DFT results

With transition-state theory on optB88-vdW//r2SCAN+rVV10, we obtain for the reaction O-H* + Ru(EtCp)2 → O-Ru(EtCp)* + EtCpH (Ru(EtCp)2 = bis(ethylcyclopentadienyl)ruthenium) on amorphous MoO3 with 4.1 OH per nm² (a model of molybdenum's native oxide) (1.46 nm² cell, gas at 10 Pa) (remark: not checked against measurements; one patch of a glass that a learned potential made) a kB T² d ln k_des/dT for the gaseous product at 250 °C of 1.12 eV and a log10 k in s⁻¹ for the product desorption step at 250 °C of 7.9.
Calculations on Ti on Si's site next to a vacancy of C in 4H-SiC (space group P63mc) (4H polytype, charge +1, spin 1/2, on the hexagonal site of C and the quasi-cubic site of Si, about Cs symmetry, nucleus: Ti with 3 C at 2.00 to 2.13 Å, part of the defect and with the most spin) with PBEsol on HSE06 geometries (remark: transition-metal guests' couplings missed their lab check; the orbital term is left out, and may be large) yield an anisotropic HFCC b(⁴⁷Ti) in A∥ = A_iso + 2b of 5.76 MHz.
With PBE0-D3(BJ)/SMD//B3LYP-D4, we obtain for the cleavage of the Si–N bond in the silicon nitride model cluster Si(OH)3-N(SiH3)2 by aqueous OH⁻ in the presence of N(CH3)4⁺ (3 further explicit waters, etchant at 1 mol/L, its parts already together, associative path) (remark: this method missed its lab check; ωB97M-V's Si-N barriers are far below those from measured etch rates) a ΔG‡ at 25 °C (maximum rise in G from the reactants or any prior minimum) of 68.6 kJ mol⁻¹ and a log10 of the reaction rate per bond in 1/s from the Eyring equation at 25 °C with the preassociated etchant complex at 1 M of 0.8.
Calculations on the reaction SiH3(NiPr2) → SiH2(NiPr2)* + H* (SiH3(NiPr2) = (diisopropylamino)silane) at a full inhibitor layer of butanethiol (bound by BuSH → C4H9* + S* + ½ H2; 2.7 per nm²) on clean W(110) (1.48 nm² cell) with optB88-vdW//r2SCAN+rVV10 (remark: not checked against measurements; the inhibitors move aside, over an unknown barrier) yield a reaction energy before product desorption, relative to the separated reactants of -2.19 eV.
With optB88-vdW//rev-vdW-DF2, we obtain for SiF2I(a) → SiF2(a) + I(a) on the Si-terminated (111) face of TiSi2, Strukturbericht C54 (remark: the same calculation in rev-vdW-DF2 missed its lab check) an Ea from the adsorbed reactant of 0.11 eV.
Calculations on a C atom (in C6H18HfN3; bonded to 3 H and N; one of 6 alike) of the adsorbed product of the step Hf(NMe2)4 → Hf(NMe2)3* + NMe2* on clean (100)-oriented TiN surface (coverage 0.86 per nm²) with RPBE ΔSCF on r2SCAN+rVV10 geometries (remark: its lab check passed, but had no case like this; the program warned about the relaxation's electronic state; the product may have lower forms; the hole is probably overscreened in this small cell) yield an EB(C 1s) (EF = 0, calibrated to one experimental line) of 286.59 eV.
Calculations on the HN(CH3)2 adsorbate on an ε-TaN(10-11) slab with N termination with optB88-vdW//rev-vdW-DF2 (remark: the same calculation in rev-vdW-DF2 missed its lab check) yield an Ead (negative = bound) of -2.00 eV and a formation energy referenced to gas-phase CH4, NH3 and H2 of -0.13 eV.
Calculations on the gas-phase dissociative ionization e⁻ + ZnMe2 → ZnMe⁺ + CH3 + 2 e⁻ with ωB97M-V//ωB97X-D3(BJ) (remark: not checked against measurements) yield a 0 K thermochemical threshold energy of 10.43 eV.
With ωB97M-V//ωB97X-D3(BJ), we obtain for the gas-phase dissociation PO(OMe)2⁺ → PO(OMe) + OCH3⁺ (rearranged) (remark: not checked against measurements) a dissociation energy at 0 K of 1.64 eV.
With B2GP-PLYP-D3(BJ)//ωB97X-D3(BJ), we obtain for the gas-phase electron-impact dissociative ionization e + SeOBr → SeO⁺ + Br + 2e (remark: not checked against measurements) a 0 K thermochemical threshold energy of 11.57 eV.
Calculations on tricarbonyl(trimethylenemethane)ruthenium adsorbed on a full inhibitor layer of butylamine (bound by BuNH2 → C4H11N*; 1.7 per nm²) on amorphous Si3N4 with surface densities of 4.3 NH2 and 4.3 NH per nm² (1.16 nm² cell) with transition-state theory on ωB97M-V//r2SCAN+rVV10 (remark: not checked against measurements; one patch of a glass that a learned potential made; the reference layer relaxed to a lower form; the slab has a lower form; with estimated vibrations) yield an Arrhenius parameter Ea of molecular desorption at 250 °C of 0.75 eV, a common logarithm of k_des in s⁻¹ for the molecularly adsorbed species leaving intact at 150 °C of 8.5, a common logarithm of k_des in s⁻¹ for the molecularly adsorbed species leaving intact at 250 °C of 10.3 and a common logarithm of k_des in s⁻¹ for the molecularly adsorbed species leaving intact at 350 °C of 11.4.
Calculations on a 5-layer stack of BN in Ab Bc Ab Ba Ab stacking (sites lettered from the bottom, anions in capitals) with r2SCAN+rVV10 yield an interlayer spacing between layers 1 and 2 from the bottom (nearest atomic planes) of 3.277 angstrom, an interlayer spacing between layers 2 and 3 from the bottom (nearest atomic planes) of 3.261 angstrom, an interlayer spacing between layers 3 and 4 from the bottom (nearest atomic planes) of 3.269 angstrom and an interlayer spacing between layers 4 and 5 from the bottom (nearest atomic planes) of 3.285 angstrom.
With PBEsol on r2SCAN geometries, we obtain for Cu on N's site in TiAlN2 (space group I41/amd) (an ordered alloy) (remark: not checked against measurements) a heat of solution of copper (references: bulk Cu, N2) of 7.93 eV.
With rev-vdW-DF2 on r2SCAN+rVV10 geometries, we obtain for one Ar atom in glassy SiO_x at x = 1.75 (Si40O70 structural model) (at one cell's bottleneck, in a ring of 7 Si and 7 O atoms, centred 1.89 Å from the nearest atom of the undisturbed glass, closest contact Ar to O 2.57 Å) (remark: not checked against measurements; the glass is a bond-switching model) a permeation barrier (highest point on the lowest-barrier path through the glass, relative to the free gas) of 1.57 eV and an energy barrier for diffusion along the easiest path through the glass (highest point minus lowest-energy site) of 1.79 eV.
With r²SCAN, we obtain for an O atom (bonded to 2 Ga and 1 Zn; 2.54 Å from the defect) at interstitial H (charge -1; as H on metal; nearest metals In at 1.9 Å, Zn at 2.1 Å, Ga at 2.1 Å, Zn at 2.3 Å and In at 3.1 Å) in amorphous InGaZnO4 (remark: such values missed their lab check; a learned potential made the glass; usually not the lowest form at this charge) an electric quadrupole coupling constant C_Q of the O-17 nucleus of 3.32 MHz and a ηQ of 0.33.
Calculations on NiAl (space group Pm-3m) (under a constant hydrostatic tension of 2 GPa, in tension along [111], other stresses relaxed, stress and strain counted from the hydrostatic state) with r²SCAN yield a volume strain εV in tension at ε = 1% of 0.6 %, a volume strain εV in tension at ε = 2.5% of 1.5 %, a volume strain εV in tension at ε = 5% of 3.0 %, a volume strain εV in tension at ε = 7.5% of 4.5 % and a volume strain εV in tension at ε = 10% of 5.9 %.
Calculations on the reaction O-H* + RuO4 → O-RuO3(OH)* at a full inhibitor layer of methanesulfonic acid (bound by MeSO3H + OH* → CH3SO3* + H2O; 3.4 per nm²), less one molecule per cell, on amorphous SiO2 surface with an OH density of 4.1 nm⁻² (1.45 nm² cell, gas at 10 Pa) with transition-state theory on optB88-vdW//r2SCAN+rVV10 (remark: not checked against measurements; one patch of a glass that a learned potential made; the slab has a lower form; with estimated vibrations) yield a log10 k_fwd (k_fwd in s⁻¹, adsorbed reactant) at 250 °C of -1.1.
Calculations on the gas-phase dissociation InCl(NEt2) → InCl + NEt2 with B2GP-PLYP-D3(BJ)//ωB97X-D3(BJ) (remark: not checked against measurements) yield a bond dissociation energy at 0 K of 0.58 eV.
With PBE0-D3(BJ)/SMD//B3LYP-D4, we obtain for the reaction CH3C(O)OOH + GeH(GeH3)2(SiH3) → CH3COOH + GeH(GeH3)(SiH3)(OGeH3) in aqueous solution (undissociated molecules at 1 mol/L in pure water, no explicit solvent) (remark: checked against only a few measurements) a ΔG_rxn at 25 °C of -317.5 kJ mol⁻¹.
With a mean-field microkinetic model on optB88-vdW//rev-vdW-DF2 (worse than guessing on published processes), we obtain for thermal ALD of Ni2Si on Ni-terminated δ-Ni2Si(100) (axes b < a < c) from Ni(EtCp)2, then SiHCl3, then H2 (doses: 10 Pa for 2 s then 100 Pa for 10 s then 100 Pa for 10 s, with 5 s purges) (remark: this model missed its lab check; growth from the precursor alone may be false; the model has no sink for the precursor's carbon, so any that stays limits growth; unlimited, CVD-like growth from an endless supply of gas, with solid C favoured) a net Ni growth per cycle at 200 °C of 0.35 atoms/nm², a net Si growth per cycle at 200 °C of 0.18 atoms/nm², a net Ni growth per cycle at 300 °C of 4.4 atoms/nm², a net Si growth per cycle at 300 °C of 2.2 atoms/nm², a net Ni growth per cycle at 400 °C of 55 atoms/nm² and a net Si growth per cycle at 400 °C of 28 atoms/nm².
Calculations on the reaction Hf-O + H2O → Hf-OH + H-O of one molecule with one Hf-O bond in Hf2Si2O5N2 with an amorphous structure (at the bond with the lowest transition state found) with r2SCAN on r2SCAN+rVV10 geometries (remark: barely checked against measurements; a learned potential made the glass; probably about 0.2 eV too low, to judge by coupled cluster on molecules; the search is unsure in glasses with a metal; the attacked bond doesn't fully break) yield a transition-state energy above the molecule's lowest state beside the bond of 0.79 eV.
With ωB97M-V//ωB97X-D3(BJ), we obtain for gaseous Si(OtBu) (name: (tert-butoxo)silicon) a ground-state spin multiplicity (2S + 1) of 2.
With r²SCAN, we obtain for Nb solute atom at the Σ9 (221) symmetric tilt grain boundary about the [1-10] axis in body-centred cubic Mo (most stable site, one solute atom per 0.89 nm²) a closest Nb-Mo separation at the solute atom of 2.74 angstrom, a q_Bader of the Nb solute of 0.83 e and a V_Vor(Nb solute) of 19.3 Å^3.
With HSE06+D3(BJ)//r2SCAN+rVV10, we obtain for Rh_n (n = 4) on a fluorinated α-Al2O3(0001) slab with 15.3 bridging F per nm² (lowest form found, unreacted with the surface) (remark: the same calculation in r2SCAN+rVV10 missed its lab check) a binding energy per atom relative to isolated adatoms (positive = bound) of 1.67 eV, an average binding energy per atom of the supported cluster, free-atom reference (positive = bound) of 2.02 eV and a fragmentation energy into adsorbed clusters of 2 and 2 atoms of 3.61 eV.
With a mean-field microkinetic model on rev-vdW-DF2 (worse than guessing on published processes), we obtain for thermal ALD of MoSi2 on Si-terminated tetragonal MoSi2(112) from MoF6, then SiH3N(CH3)2 (doses: 10 Pa for 2 s then 100 Pa for 10 s, with 5 s purges) (remark: this model missed its lab check; some by-products' volatility is assumed; saturation is unsure, as dense layers rebuild the surface; self-limited growth, with solid C favoured; the amount may depend on the film's assumed reach) a net Mo growth per cycle at 400 °C of 5.4 atoms/nm² and a net Si growth per cycle at 400 °C of 11 atoms/nm².
Calculations on a single Sb atom inserted into an amorphous SiCN:H network with 39 at.% H (charge +3, Fermi level at mid-gap, mean over cells' lowest sites) with DD-PBE0 on r2SCAN geometries (remark: not checked against measurements; the glass is a bond-switching model; the glass settled further in some cells) yield a solution energy with a gas-phase Sb atom as reference of 4.33 eV.
Calculations on a C atom (bonded to N and 2 C; C-N 1.36 Å, C-C 1.39 to 1.41 Å) of intact adsorbed benzotriazole on clean Cu(111) (coverage 1.14 per nm²) with r2SCAN on r2SCAN+rVV10 geometries yield a ground-state Bader charge of C of 0.34 e, a q_Bader(C) with the core hole (hole charge included) of -0.82 e and an extra electrons in the adsorbate's Bader volumes with the core hole relative to the ground state (overestimate of charge transfer) of 0.85.
With RPBE, we obtain for RuAl (space group Pm-3m) (in hydrostatic tension) (remark: past the first instability in r2SCAN) a stress under hydrostatic tension at 12% mean linear strain of 30.5 GPa, a stress under hydrostatic tension at 14% mean linear strain of 31.1 GPa, a stress under hydrostatic tension at 16% mean linear strain of 31.1 GPa, a stress under hydrostatic tension at 18% mean linear strain of 30.5 GPa and a stress under hydrostatic tension at 20% mean linear strain of 29.6 GPa.
Calculations on the dissociation step *CHCCH → *CHC + *CH on the (111) facet of NiSi terminated by both Ni and Si with RPBE//rev-vdW-DF2 (remark: the barrier may be too low, as DFT didn't follow the whole path) yield an Ea from the adsorbed reactant of 2.02 eV.
With LAK on r2SCAN geometries, we obtain for a Ga atom (bonded to 4 O at 1.82 to 1.89 Å) (the 3rd highest in coupling of 3 such) in amorphous gallium-zinc oxide (1:1 Ga:Zn) (defect-free, quenched sample 1) (remark: such values missed their lab check; a learned potential made the glass) a gallium-71 quadrupolar coupling C_Q of -17.4 MHz.
With HSE, we obtain for an N dangling bond (back-bonded to two Si atoms) with added H near the Si3N4/Si(001) interface (0.6 Å into the amorphous Si3N4 from interface 2) (remark: one site in one model) a total spin moment in charge state 0 of 0.00 μB.
Calculations on EtCpH adsorbed on Si-terminated IrSi(011) (axes b < a < c) (EtCpH: 1-ethylcyclopentadiene) with detailed balance with unit sticking on optB88-vdW//rev-vdW-DF2 (remark: the same calculation in rev-vdW-DF2 missed its lab check on binding energies) yield a log10 of the thermal desorption rate constant k_des in s⁻¹ at 200 °C of -0.1, a log10 of the thermal desorption rate constant k_des in s⁻¹ at 300 °C of 3.3 and a log10 of the thermal desorption rate constant k_des in s⁻¹ at 400 °C of 5.6.